With r2SCAN+rVV10, we obtain for initially bare m-ZrO$_{2}$($\bar{1}$11) after adsorption of 6.8 HF/nm² (1.33 nm² surface cell) (remark: a rebuilt layer, which a real surface needn't reach; from a provisional projection) an initial-state average ICOHP of the back bonds to Zr left unbroken, for surface O that gains 1 added H neighbors of -3.96 eV and a back-bond strength as mean ICOHP after modification, intact O–Zr bonds of surface O bonded to 1 added H of -2.88 eV.

Calculations on the band of the antisymmetric Ge-H stretch of GeH3 bonded to Si (2 modes per cell) at the reacting site after the step GeH4(g) → GeH3* + H* (at two neighbouring top atoms (bare Si and bare Si)) on Si(111) surface with all other sites capped by H (cell area 1.2 nm²) with r2SCAN+rVV10 (remark: the product may have lower forms) yield a mean bond distance of the stretching bonds of 1.530 Å and a Cartesian interatomic force constant along the bond of 15.6 eV/Å².

Calculations on an isolated Li⁰–Be⁰ atom pair (energies in the center-of-mass system, collision at zero impact parameter, lowest state found) with scalar-relativistic MP2 (remark: not checked against measurements) yield a turning-point distance for a collision energy of 1000 eV of 0.105 Å.

With r2SCAN+rVV10//rev-vdW-DF2, we obtain for cleavage of hydrogen from surface-bound (CH$_{3}$)$_{3}$CNH$_{2}$, with (CH$_{3}$)$_{3}$CNH and H both staying adsorbed, on tetragonal MoSi$_{2}$(112) terminated by silicon (remark: the same calculation in rev-vdW-DF2 missed its lab check) a forward barrier E$_{a}$,fwd, referenced to the adsorbed reactant of 1.10 eV and an apparent activation energy relative to the gas-phase reactant of -0.41 eV.

With LAK on r2SCAN geometries, we obtain for an In atom (bonded to 6 O at 2.09 to 2.43 Å) in amorphous In-Ga-Zn oxide (In:Ga:Zn = 2:2:1) (defect-free, quenched sample 2) (remark: such values missed their lab check, which had only other elements; a learned potential made the glass; the sign means little, as η is near 1) a ¹¹⁵In quadrupolar coupling constant C_Q of 169 MHz.

With LAK + defect scattering theory, we obtain for interstitial Ta in TaSi2 [P6222] (remark: not checked against measurements; less reliable, as a host atom has left its site) a direction-averaged residual resistivity per atomic percent in the dilute limit of 70.2 μΩ cm per at.%.

Calculations on the reaction N-HfCl3* + NH3 → N-HfCl2(NH2)* + HCl (co-reactant's ligand exchange; following N-H* + HfCl4 → N-HfCl3* + HCl; the grafted Hf is bonded to one N and three NH2 of the surface) on β-Si3N4(0001) with 6.0 NH2 and 6.0 NH per nm² (1.50 nm² cell) with RPBE//r2SCAN+rVV10 (remark: r2SCAN+rVV10 missed its lab check on barriers) yield a surface reaction barrier from the adsorbed reactant, E$_{act}$ of 1.47 eV, an E$_{TS}$ relative to separated reactants of 1.28 eV, an E$_{a}$,rev (from an intermediate) of 1.01 eV and an overall energy barrier including desorption (largest rise from any state to a later one) of 1.47 eV.

Calculations on a stack of amorphous SiO2 on monolayer MoS2 (interface 1) with TASK (remark: one small model of the interface; the same calculation in HSE06 missed its lab check) yield a valence band offset (VBM of monolayer MoS2 less that of amorphous SiO2) of 2.31 eV and a conduction band offset (CBM of amorphous SiO2 less that of monolayer MoS2) of 4.42 eV.

Calculations on the reaction O-H* + InCl3 → O-InCl2* + HCl (first ligand exchange) on amorphous InGaZnO$_{4}$ with 6.9 × 10¹⁴ OH groups/cm² (1.16 nm² supercell) with r2SCAN+rVV10 (remark: one patch of a glass that a learned potential made; charges from the smooth valence density) yield a Bader charge on the reacting O atom in the transition state of -1.22 e, a Bader charge on the reacting H atom in the transition state of 0.35 e, a Bader charge on the reacting In atom in the transition state of 1.74 e and a Bader charge on the reacting Cl atom in the transition state of -0.36 e.

With r2SCAN+rVV10//rev-vdW-DF2, we obtain for CrB-type vanadium monoboride (remark: not checked against measurements) a ΔH$_{f}$ of -0.93 eV per atom. Measurements on it find a formation enthalpy of -138.49 kJ/mol (298 K).

With r2SCAN+rVV10, we obtain for SiCl$_{4}$ adsorbed on chlorinated m-HfO$_{2}$($\bar{1}$11) (2.3 nm⁻² terminal Cl, 6.9 nm⁻² bridging Cl) (molecular adsorption, coverage 0.76 nm⁻²) a distortion energy of the surface on adsorption of 0.00 eV, a distortion energy of the adsorbate, E$_{dist}$,ads of 0.00 eV, an interaction energy of the strained adsorbate and surface in the distortion/interaction analysis of -0.36 eV, an E$_{ads}$,nl (nonlocal dispersion part of the adsorption energy) of -0.28 eV, a ZPE change on adsorption of 0.01 eV and a highest harmonic ν̃ of the adsorbate of 617 cm^-1.

Calculations on the reaction O3* → O2* + O* on Ru(0001) precovered with 1.9 (Cp) per nm² (1.59 nm² cell) with optB88-vdW//rev-vdW-DF2 (remark: the same calculation in rev-vdW-DF2 missed its lab check on clean surfaces' barriers; an adsorbed state may be short-lived; no saddle, as the path falls straight to the products; a reactant or product has no intact minimum) yield a height of the proposed path's energy maximum above the individually adsorbed products of 2.94 eV.